DFT-PBEsol predicts that substitutional Fe in Ta in Im-3m (remark: it's magnetic in only some functionals) has a Fe defect site moment along the supercell's total magnetic moment of 0.00 μB.
RPBE gives substitutional Fe in Mo in Im-3m a Fe defect site moment along the supercell's total magnetic moment of 2.53 μB.
DFT-PBEsol gives Fe on Si's site in NiSi in Pnma a Fe defect site moment along the supercell's total magnetic moment of 2.84 μB.